Calculated properties

| formula | system | theory | remark | result |
|---|---|---|---|---|
| CH2F2 adsorbed on TiN(111), with a full layer of NH in the places of the next N | coverage 1.08 per nm², intact | r²SCAN+rVV10 | an idealized termination | shortest nonbonded distance from F of the adsorbed species to H of the substrate surface 2.25 angstrom; largest change in C-F bond length on adsorption 0.007 angstrom; largest change in C-H bond length on adsorption 0.001 angstrom |
| hexafluorobutadiene adsorbed on Si(100)-(2×1), with one OH and one H on each dimer, and every OH on the same side of the row | coverage 0.85 per nm², intact | r²SCAN+rVV10 | at best metastable, as a reacted form is lower in r2SCAN+rVV10 | shortest nonbonded distance from F of the adsorbed species to H of the substrate surface 2.24 angstrom; largest change in C-F bond length on adsorption 0.013 angstrom |
| CF₄-adsorbed hydroxylated α-Al₂O₃ (0001) surface, 15.3 bridging OH groups/nm² | coverage 0.73 per nm², intact | r²SCAN+rVV10 | - | shortest nonbonded distance from F of the adsorbed species to H of the substrate surface 2.41 angstrom; largest change in C-F bond length on adsorption -0.003 angstrom |
| CF₄/a-Si₃N₄ (4.3 NH₂ nm⁻², 4.3 NH nm⁻²) | coverage 0.86 per nm², intact | r²SCAN+rVV10 | one small patch, and a learned potential made the glass; the surface is metastable, as it has a lower form | shortest nonbonded distance from F of the adsorbed species to H of the substrate surface 2.39 angstrom; largest change in C-F bond length on adsorption -0.010 angstrom |